DFT results

A lead-for-arsenic substitution (site 4 of 4) in tetragonal Ni3Zr2Hf2As8 in P-4m2 (6.25% Pb substitution) was studied in r2SCAN+rVV10, where its density of states within about 0.4 eV of the Fermi level equals 0.456 states/eV per atom.

Neutral interstitial iridium in tetragonal Ga4AgIr3La2 in P-4m2 (supercell size: 30 atoms) was studied in r2SCAN, where its density of states within about 0.4 eV of the Fermi level equals 0.547 states/eV per atom.

A lithium-for-zinc substitution (site 3 of 5) in orthorhombic InZn7Ca2 in C222 (1 of 21 replaced) was studied in r2SCAN+D3(BJ), where its density of states within about 0.4 eV of the Fermi level equals 0.411 states/eV per atom.

PdCu3Ga3 in P63/m was studied in OFR2, where its density of states within about 0.4 eV of the Fermi level equals 0.277 states/eV per atom.

Within GAM, the (101) surface of tetragonal NiRu4Hf5 in P4/mmm (12.5 Å thick) (remark: doubtful: it includes the strain energy of another functional's geometry) is found to have a surface energy of 3.2 J/m².

Within optB88-vdW, the (10-10) surface of trigonal NbTa2C3 in P-3m1 (10.9 Å thick) is found to have a work function of 4.1 eV.

Within r2SCAN, a neutral tellurium monovacancy (next to 3 Cr and 1 In) in rhombohedral VCr3InTe8 in R3m (supercell size: 26 atoms) is found to have a mean outward shift of the defect site's first shell of neighbours of -0.206 Å and a largest shift of a host atom of 0.964 Å.

Neutral interstitial arsenic in trigonal BaSbAsO6 in P312 (27 atoms per supercell, pure elements as reference) was studied in LDA (remark: doubtful: it includes the strain energy of another functional's geometry), where its defect formation energy equals 3.0 eV.